First-principles data

derived from displacements and Berry phases for the dielectric response (r2SCAN+U) predicts that Cu5O2(AsO4)2 (P-1) has a lowest polar vibration of 101 cm⁻¹.
r2SCAN+rVV10 gives SnGeS4 (I-42m) a formation energy of -0.39 eV per atom.
r²SCAN gives CsBa5Ta4Nb2O18 (P-6m2) a width of the hyperbolic range of photon energy of 0.22 eV, a chroma C* of 17, a lightness L* of 39, a redness a* of 16, a yellowness b* of 6 and a least plasma energy over polarisations of 0.46 eV.
HSE06 predicts that Zn2SnSiSb4 (I-4) has a net magnetic moment of 0.00 μB per atom.